Relaxed structures from a DFT study of Cr at the coincidence interface of Cu(111) with bcc Ta(110)

They can include metastable forms and reference structures, such as a clean host or a free molecule. Learned potentials proposed many of the starting structures, and made any amorphous part.

A slab (CrCu98Ta40, net moment 4.8 μB), relaxed in r2SCAN with the first 24 atoms held:
139
Lattice="7.5846 4.379 0 -2.5282 8.7579 0 0 0 34.55" pbc="T T F"
Ta 2.571 2.145 13.294
Ta 0.338 3.872 13.345
Ta 3.619 4.77 13.299
Ta 6.896 5.652 13.312
Ta 4.634 7.392 13.348
Ta -0.975 8.268 13.334
Ta 3.338 11.817 13.331
Ta 1.357 6.507 13.406
Ta 2.33 9.189 13.396
Ta 5.619 10.016 13.38
Cu 1.108 2.26 15.534
Cu 3.913 2.434 15.518
Cu 2.27 4.449 15.52
Cu 5.094 4.63 15.534
Cu 7.554 4.444 15.601
Cu 3.554 6.615 15.607
Cu 6.22 6.824 15.617
Cu 0.084 9.008 15.596
Cu -1.296 6.775 15.698
Cu 4.904 8.844 15.705
Cu 3.815 10.988 15.722
Cu -0.196 4.642 15.753
Cu 1.112 6.769 15.916
Cu 2.482 8.844 15.901
Ta 0.95 1.712 6.495
Ta 4.236 2.576 6.497
Ta 1.959 4.341 6.498
Ta 5.245 5.207 6.495
Ta -0.32 6.086 6.509
Ta 2.972 6.966 6.509
Ta 6.254 7.838 6.503
Ta 0.695 8.709 6.507
Ta 3.988 9.589 6.51
Ta 4.999 12.217 6.502
Ta 2.593 2.144 8.711
Ta 0.313 3.901 8.725
Ta 3.601 4.774 8.712
Ta 6.89 5.649 8.712
Ta 1.326 6.526 8.744
Ta 4.612 7.402 8.734
Ta -0.944 8.273 8.732
Ta 2.342 9.149 8.742
Ta 5.626 10.027 8.744
Ta 3.355 11.776 8.721
Ta 0.956 1.706 11.03
Ta 4.232 2.579 11.037
Ta 1.962 4.342 11.04
Ta 5.24 5.213 11.033
Ta -0.312 6.076 11.094
Ta 2.966 6.973 11.076
Ta 6.252 7.835 11.063
Ta 0.702 8.704 11.075
Ta 3.982 9.598 11.087
Ta 5.001 12.217 11.054
Cu 3.726 3.845 17.624
Cu -0.078 1.616 17.684
Cu 2.476 1.67 17.659
Cu 1.167 3.799 17.704
Cu 6.256 3.815 17.702
Cu 4.982 6.001 17.692
Cu -1.31 8.219 17.735
Cu 2.443 5.964 17.79
Cu 3.729 8.139 17.841
Cu 6.23 8.173 17.794
Cu 2.458 10.408 17.785
Cu 5.001 10.359 17.796
Cu -0.107 5.994 17.875
Cu 1.171 8.216 17.88
Cu 1.205 0.916 19.777
Cu -0.064 3.081 19.811
Cu 2.472 3.104 19.761
Cu 4.988 3.11 19.793
Cu 3.735 5.273 19.799
Cu 6.261 5.283 19.784
Cu 1.183 9.681 19.839
Cu 3.711 9.651 19.846
Cu 4.985 11.853 19.805
Cu -1.354 5.257 19.879
Cu 1.19 5.258 19.851
Cu 2.447 7.448 19.872
Cu 4.988 7.445 19.855
Cu -0.092 7.467 19.875
Cu 1.202 2.372 21.86
Cu 3.725 2.38 21.867
Cu -0.076 4.544 21.913
Cu 2.463 4.551 21.88
Cu 4.996 4.561 21.872
Cu 7.521 4.562 21.864
Cu -1.35 6.74 21.911
Cu 1.181 6.73 21.915
Cu 3.718 6.732 21.906
Cu 6.255 6.741 21.893
Cu -0.079 8.94 21.889
Cu 2.447 8.931 21.899
Cu 4.972 8.924 21.918
Cu 3.721 11.13 21.878
Cu -0.066 1.635 23.946
Cu 2.457 1.638 23.93
Cu 3.727 3.823 23.943
Cu 6.257 3.825 23.946
Cu 1.185 8.193 23.95
Cu 2.459 10.394 23.936
Cu 1.194 3.82 23.958
Cu -0.08 6.003 23.975
Cu 2.453 6 23.967
Cu 4.986 6.007 23.963
Cu -1.339 8.202 23.956
Cu 3.711 8.194 23.965
Cu 6.243 8.194 23.976
Cu 4.979 10.39 23.969
Cu 1.193 0.91 26.004
Cu -0.066 3.092 26.029
Cu 2.455 3.094 26.003
Cu 4.99 3.093 26
Cu -1.342 5.28 26.033
Cu 1.187 5.287 26.036
Cu 3.719 5.277 26.022
Cu 6.252 5.285 26.015
Cu -0.076 7.471 26.016
Cu 2.446 7.468 26.016
Cu 4.976 7.471 26.028
Cu 1.189 9.663 25.974
Cu 3.714 9.665 26.013
Cu 4.98 11.852 26.032
Cu 3.719 2.393 28.025
Cu -0.094 8.924 28.034
Cu 2.469 8.924 28.039
Cu 1.208 2.359 28.088
Cu -0.072 4.555 28.073
Cu 2.451 4.561 28.066
Cu 4.986 4.56 28.059
Cu 7.507 4.555 28.063
Cu -1.345 6.742 28.073
Cu 3.718 6.743 28.067
Cu 6.253 6.745 28.063
Cu 1.186 6.762 28.1
Cu 4.982 8.934 28.071
Cu 3.701 11.116 28.093
Cr 1.181 9.688 30.095
